Calculated properties

Calculations on B<sub>2</sub>V<sub>3</sub> [P4/mbm] with DFT-r2SCAN yield a net moment of 0.00 μB per atom.
With r²SCAN+U, we obtain for CuGd<sub>3</sub>O<sub>6</sub> [Cmmm] a shear modulus of 58 GPa and a Young's modulus of 154 GPa.
Calculations on BaO<sub>3</sub>Zn<sub>2</sub> [Cmc2<sub>1</sub>] with DFT-HSE06 yield a calculated least direct gap of 3.53 eV and a calculated band gap with spin-orbit coupling of 3.53 eV.
Calculations on Cu2HgO4 [I41/a] with r²SCAN+U yield a shear modulus of 43 GPa and a Young's modulus of 118 GPa.
With DFT-r2SCAN, we obtain for Ag<sub>2</sub>Cs<sub>2</sub>Pd [Immm] a phonon-limited resistivity at 300 K along the best direction of 23.92 μΩ cm, a ratio of the highest to the lowest resistivity by direction of 7.72, a phonon-limited resistivity at 77 K by Ziman's formula in r2SCAN of 8.54 μΩ cm, a rise of the phonon-limited resistivity with temperature at 300 K in r2SCAN of 0.339 % per K, a Drude lifetime of the electrons at 300 K in r2SCAN of 18.0 fs and a plasma energy in r2SCAN of 2.70 eV.
Calculations on BiMg<sub>3</sub>Sb [P3m1] with DFT-HSE06 (remark: without spin-orbit coupling) yield a calculated band gap of 0.43 eV.
Calculations on HfIr<sub>2</sub>Zn [Fm-3m] with the Boltzmann equation for a metal (r²SCAN, scaled by Ziman's formula, with PBEsol's spin-orbit correction) yield a phonon-limited resistivity at 77 K by Ziman's formula in r2SCAN, with any correction for spin-orbit coupling of 1.81 μΩ cm.
Calculations on Ca<sub>3</sub>Ga<sub>2</sub>Sn<sub>2</sub> [Immm] with Meep, on r²SCAN yield a wire-grid extinction ratio at 193 nm of 12.3 dB and a wire-grid transmittance at 193 nm of 28 %.
Calculations on delafossite AgInO2 [R-3m] with DFT-r2SCAN yield a density of 7.17 g/cm³, an energy above competing phases of -31 meV/atom and a cohesive energy of 3.98 eV/atom.
Calculations on rock-salt tantalum carbide [Fm-3m] with DFT-r2SCAN yield a root-mean-square Fermi velocity of 10.10 10⁵ m/s, a plasma frequency along a of 8.48 eV, a plasma frequency along b of 8.48 eV and a plasma frequency along c of 8.48 eV.
With DFT-r2SCAN, we obtain for HfZrC [Imma] a density of 9.20 g/cm³, an energy above competing phases of 11 meV/atom, a cohesive energy of 7.31 eV/atom and a states at Fermi level of 0.31 per eV per atom.
Calculations on ordered Sc<sub>0.25</sub>Ga<sub>0.75</sub>N [Cm] with DFT-r2SCAN yield a lattice thermal conductivity in its best direction at 300 K by the Boltzmann equation in r2SCAN of 81.43 W/(m K).
With DFT-HSE06, we obtain for As<sub>4</sub>Ga<sub>2</sub>MgPb [I-42m] a calculated band gap of 0.72 eV.
Calculations on the (112) face of SrCrO<sub>4</sub> (strontium chromate) [I4<sub>1</sub>/a] (NSP calculation) with DFT-r2SCAN yield a surface energy of 0.51 J/m².
With the Bethe-Salpeter equation for an X-ray absorption spectrum (on r²SCAN's bands), we obtain for NdSeF [P4/nmm] a cross-section at the first peak of the F K edge by the Bethe-Salpeter equation of 1.88 Mb.
With DFT-r2SCAN, we obtain for In<sub>3</sub>Ir<sub>2</sub> [P-3m1] a density of 12.46 g/cm³, an energy above competing phases of 24 meV/atom, a cohesive energy of 4.52 eV/atom and a states at Fermi level of 0.61 per eV per atom.